Computed values

r2SCAN meta-GGA gives platinum diffusion by exchange with a vacancy in W (Pm-3n, No. 223) (W-site substitutional–vacancy pair, vacancy also on the W site) a platinum Bader net charge in the minimum-energy state of -1.54 e, a magnetic moment of the platinum atom in the minimum-energy configuration of 0 μB, a relaxation volume in the lowest-energy state of -8.2 Å^3 and a shortest Pt-W distance in the lowest-energy state of 2.78 angstrom.